First-principles data

the third transition state in the aqueous cleavage of the Si-O bond of SiH(SiH3)2-OH (a cluster model of silicon) by water, 3 further explicit waters, in pure water, associative path; at this point: Si-O breaks by B3LYP-D4/C-PCM → silicon–oxygen separation along the bond to the leaving group 1.904 angstrom, unsigned wavenumber of the imaginary mode 72 cm^-1
first transition state in the aqueous cleavage of the Si-O bond of Si(SiH3)3-OH (a cluster model of silicon) by OH⁻, 3 further explicit waters, etchant at 1 mol/L, associative path; at this point: Si-O forms and H transfer by B3LYP-D4/C-PCM → silicon–oxygen separation along the bond to the leaving group 1.706 angstrom, unsigned wavenumber of the imaginary mode 619 cm^-1, internuclear distance of the nascent Si–O bond 2.716 angstrom, attack angle relative to the bond to the leaving group 178 deg
the second intermediate in the aqueous cleavage of the Si-O bond of Si(OH)F2-OH by F⁻ with NH4⁺, 3 further explicit waters, etchant at 1 mol/L, its parts already together, associative path; at this point: adduct by B3LYP-D4/C-PCM → silicon–oxygen separation along the bond to the leaving group 1.876 angstrom
first transition state in the aqueous cleavage of the Si-O bond of Si(CH2Cl)(CH3)2-OSiH3 (a cluster model of a silylated oxide or low-k film) by HF2⁻, 3 further explicit waters, etchant at 1 mol/L, associative path; at this point: Si-F forms and 2 H transfers by B3LYP-D4/C-PCM → silicon–oxygen separation along the bond to the leaving group 1.739 angstrom, unsigned wavenumber of the imaginary mode 93 cm^-1, internuclear distance of the nascent Si–F bond 2.270 angstrom, attack angle relative to the bond to the leaving group 174 deg
second transition state in the aqueous cleavage of the Si-O bond of Si(OSiH3)2(O⁻)-OSiH3 (a cluster model of SiO2 in an alkali) by water, 3 further explicit waters, in pure water, associative path; at this point: Si-O breaks by B3LYP-D4/C-PCM → silicon–oxygen separation along the bond to the leaving group 2.323 angstrom, unsigned wavenumber of the imaginary mode 163 cm^-1
the first intermediate in the aqueous cleavage of the Si-O bond of Si(OSiH3)(OH)2-OH (a cluster model of SiO2) by two HF, 3 further explicit waters, etchant at 1 mol/L, its parts already together, associative path; at this point: adduct by B3LYP-D4/C-PCM → silicon–oxygen separation along the bond to the leaving group 1.693 angstrom, interatomic distance between Si and F in the new bond 1.702 angstrom, entering group–reaction centre–leaving group bond angle 88 deg
first intermediate in the aqueous cleavage of the Si-O bond of SiF3-OSn(OH)3 (a cluster model of a silicate of Sn) by HF2⁻, 3 further explicit waters, etchant at 1 mol/L, associative path; at this point: adduct by B3LYP-D4/C-PCM → silicon–oxygen separation along the bond to the leaving group 1.616 angstrom
second transition state in the aqueous cleavage of the Si-O bond of Si(OSiH3)2(OH)-OH (a cluster model of SiO2) by HF with H3PO4, 3 further explicit waters, etchant at 1 mol/L, its parts already together, associative path; at this point: H transfer by B3LYP-D4/C-PCM → silicon–oxygen separation along the bond to the leaving group 1.714 angstrom, unsigned wavenumber of the imaginary mode 512 cm^-1
gas-phase proton-transfer reaction SiCl(CH3)3 + CH3CH2OH → Si(CH3)3(OCH2CH3) + HCl by ωB97X-D3(BJ) → interatomic distance R(Si-O) of the newly created bond in the first product 1.66 angstrom, Mayer bond order of the new Si-O bond in the first product 1.13, Hirshfeld charge of Si in the first product 0.43 e, newly formed H–Cl bond distance in product 2 1.28 angstrom, Mayer bond index for the H-Cl bond formed in the second product 0.99
second transition state in the aqueous cleavage of the Si-O bond of SiF3-OTi(OH)3 (a cluster model of a silicate of Ti) by F⁻, 3 further explicit waters, etchant at 1 mol/L, associative path; at this point: Si-O forms by B3LYP-D4/C-PCM → silicon–oxygen separation along the bond to the leaving group 1.662 angstrom, unsigned wavenumber of the imaginary mode 88 cm^-1, internuclear distance of the nascent Si–O bond 2.810 angstrom, attack angle relative to the bond to the leaving group 78 deg
second transition state in the aqueous cleavage of the Si-O bond of Si(OH)3-OTi(OH)3 (a cluster model of a silicate of Ti) by water (helped by H3PO4), 3 further explicit waters, etchant at 1 mol/L, associative path; at this point: Si-O breaks by B3LYP-D4/C-PCM → silicon–oxygen separation along the bond to the leaving group 2.279 angstrom, unsigned wavenumber of the imaginary mode 193 cm^-1
fifth transition state in the aqueous cleavage of the Si-O bond of SiF3-OSiH3 (a cluster model of SiO2) by OH⁻, 6 further explicit waters, etchant at 1 mol/L, associative path; at this point: Si-O breaks by B3LYP-D4/C-PCM → silicon–oxygen separation along the bond to the leaving group 2.474 angstrom, unsigned wavenumber of the imaginary mode 70 cm^-1
intermediate species in Si–O bond rupture through attack of OH⁻ on Si(OSiH3)(OH)2-OSiH3 (a molecular model of SiO2) in aqueous medium, 4 further explicit waters, etchant at 1 mol/L, associative path; at this point: adduct by B3LYP-D4/C-PCM → silicon–oxygen separation along the bond to the leaving group 1.791 angstrom
the first transition state in the aqueous cleavage of the Si-O bond of Si(OSiH3)(OH)2-OSiH3 (a cluster model of SiO2) by water, 1 further explicit water, in pure water, associative path; at this point: Si-O forms and 2 H transfers by B3LYP-D4/C-PCM → silicon–oxygen separation along the bond to the leaving group 1.764 angstrom, unsigned wavenumber of the imaginary mode 587 cm^-1, internuclear distance of the nascent Si–O bond 1.766 angstrom, attack angle relative to the bond to the leaving group 87 deg
the gas-phase protolysis SiCl(CH3)3 + CH3C(O)OH → Si(CH3)3(OC(CH3)(O)) + HCl by ωB97X-D3(BJ) → interatomic distance R(Si-O) of the newly created bond in the first product 1.71 angstrom, Mayer bond order of the new Si-O bond in the first product 1.00, Hirshfeld charge of Si in the first product 0.45 e, newly formed H–Cl bond distance in product 2 1.28 angstrom, Mayer bond index for the H-Cl bond formed in the second product 0.99
the first transition state in the aqueous cleavage of the Si-O bond of Si(OH)-O at a corner of the cage Si4O6, whose other corners bear H (a cluster model of SiO2) by H3PO4, 3 further explicit waters, etchant at 1 mol/L, associative path; at this point: Si-O forms by B3LYP-D4/C-PCM → silicon–oxygen separation along the bond to the leaving group 1.668 angstrom, unsigned wavenumber of the imaginary mode 100 cm^-1, internuclear distance of the nascent Si–O bond 2.339 angstrom, attack angle relative to the bond to the leaving group 82 deg
second intermediate of the Si(OH)2F–OSiH3 cluster (modelling SiO2) during hydrolytic cleavage of its Si–O bond in water, 1 further explicit water, in pure water, associative path; at this point: adduct by B3LYP-D4/C-PCM (remark: a structure keeps a stray imaginary mode) → silicon–oxygen separation along the bond to the leaving group 1.909 angstrom
third transition state in the aqueous cleavage of the Si-O bond of Si(OH)3-OB(OH)2 (a cluster model of borosilicate glass) by HF with HCl, 3 further explicit waters, etchant at 1 mol/L, its parts already together, associative path; at this point: Si-O breaks by B3LYP-D4/C-PCM → silicon–oxygen separation along the bond to the leaving group 2.234 angstrom, unsigned wavenumber of the imaginary mode 121 cm^-1
the first intermediate in the aqueous cleavage of the Si-O bond of Si(OSiH3)F2-OSiH3 (a cluster model of SiO2) by water, 1 further explicit water, in pure water, associative path; at this point: adduct by B3LYP-D4/C-PCM → silicon–oxygen separation along the bond to the leaving group 1.637 angstrom
second transition state in the aqueous acid hydrolysis of the Si-O bond of SiF3-OSiH3 (a cluster model of SiO2) by H3O⁺, 4 further explicit waters, etchant at 1 mol/L, associative path; at this point: 2 H transfers by B3LYP-D4/C-PCM → silicon–oxygen separation along the bond to the leaving group 1.821 angstrom, unsigned wavenumber of the imaginary mode 92 cm^-1
initial intermediate in aqueous-phase Si–O bond breaking by HF in the Si(OH)F2–OSiH3 cluster model of SiO2, 6 further explicit waters, etchant at 1 mol/L, associative path; at this point: adduct by B3LYP-D4/C-PCM → silicon–oxygen separation along the bond to the leaving group 1.665 angstrom
first intermediate in the aqueous cleavage of the Si-O bond of Si(OSiH3)3-OH (a cluster model of SiO2) by water (helped by H2PO4⁻), 3 further explicit waters, etchant at 1 mol/L, associative path; at this point: adduct by B3LYP-D4/C-PCM → silicon–oxygen separation along the bond to the leaving group 1.690 angstrom
third intermediate in the aqueous cleavage of the Si-O bond of SiF3-OHf(OH)3 (a cluster model of a silicate of Hf) by HF2⁻, 3 further explicit waters, etchant at 1 mol/L, associative path; at this point: adduct by B3LYP-D4/C-PCM → silicon–oxygen separation along the bond to the leaving group 1.818 angstrom